Simulation summary

We ran r²SCAN on tetragonal BiSn3Rh4La2 (P-4m2, No. 115) and found that its states at the Fermi level per eV per atom of its element (Bi 6p) is 0.23.
When orthorhombic Sn2Pd3 (Ibam, No. 72) is calculated with r²SCAN, the mean Bader charge (Pd) is -0.45 e and the mean Bader charge (Sn) is 0.67 e.
When ZrTiSi (P4/nmm) is calculated with r²SCAN, the elastic constant (C11) is 188 GPa, the elastic constant (C12) is 134 GPa, the elastic constant (C13) is 72.1 GPa, the elastic constant (C33) is 304 GPa, the elastic constant (C44) is 91.4 GPa and the elastic constant (C66) is 130 GPa.
We ran r²SCAN on triclinic TaYON2 (P1, No. 1) and found that its hole mass (at 3° from the normal to the bc plane) is 2.2 m_e, its hole mass (at 7° from [01−1]) is 5.6 m_e and its hole mass (at 8° from [011]) is 17 m_e.